Computed values

With r2SCAN, we obtain for double perovskite La2CoIrO6 a crystal density of 8.34 g cm⁻³, an energy above the lowest-energy combination of other phases of 26 meV atom⁻¹, an E_coh of 6.08 eV atom⁻¹ and a density of states at the Fermi energy of 0.20 per eV per atom.

With r2SCAN, from the optical spectrum, we obtain for Nb4Co2N (Fd-3m) a Drude plasma frequency of 1.54 eV.

Calculations on a (133)-oriented surface of Y3Ge5 (Fdd2) with r2SCAN yield a surface energy of 0.89 J/m2.

Calculations on CaAgZn (Pnma) with r2SCAN yield a crystal density of 5.42 g cm⁻³, an energy above the lowest-energy combination of other phases of -1 meV atom⁻¹, an E_coh of 2.44 eV atom⁻¹ and a density of states at the Fermi energy of 0.55 per eV per atom.

Calculations on Hf9Mo4Fe (P63/mmc) with r2SCAN yield a V/N of 19.5 A^3/atom.

Calculations on CaLa2CoO6 (P21/c) with r2SCAN+U (remark: the magnetic order is undecided) yield a total magnetic moment per atom of 0.10 μB per atom.

Calculations on TiVGaN (P-3m1) with r2SCAN yield an incompressibility of 182 GPa.

With HSE06, we obtain for PKU-5 (Al4B6O15) a V/N of 9.8 A^3/atom.

Calculations on zinc-blende gallium arsenide with G₀W₀@r2SCAN, with spin-orbit coupling where it matters, averaged at 300 K, over all directions yield an average hole effective mass (G0W0) of 0.389 m0. As measured, it has a hole mass of 0.45 m_e (300 K).

With r2SCAN, we obtain for Tl2CuAsO4 (P2_1) a computed band-gap energy of 1.66 eV.

With r2SCAN+rVV10, we obtain for CsTlTe5 (Cmcm) a crystal density of 6.06 g cm⁻³, an energy above the lowest-energy combination of other phases of 17 meV atom⁻¹ and an E_coh of 2.64 eV atom⁻¹.

Calculations on Na7Ti13O26 (P-1) with r2SCAN yield a crystal density of 3.62 g cm⁻³, an energy above the lowest-energy combination of other phases of 41 meV atom⁻¹ and an E_coh of 6.05 eV atom⁻¹.

Calculations on A15 Zr3Au (Pm-3n) with r2SCAN yield a spectral width of the hyperbolic region of 0.00 eV, a C* of 7, a L* value of 86, an a* of -1, a b* value of 7 and a minimum plasma energy over polarizations of 3.74 eV.

Calculations on Mg3Ir2P2 (Cmcm) with phonons alone in PBEsol, at 300 K, with spin-orbit coupling yield an electron-phonon resistivity at 300 K (SOC included) of 107.02 μΩ cm and an electron MFP at 300 K, SOC included of 4.7 nm.

Calculations on the (131) surface of Ba2GeTe4 (Ama2) with r2SCAN yield a surface energy of 0.35 J/m2.

With a fit to the RPA's screening (on r2SCAN's bands), we obtain for 4H-zinc sulfide (P6_3mc) a range-separation parameter μ of 1.28 Å⁻¹.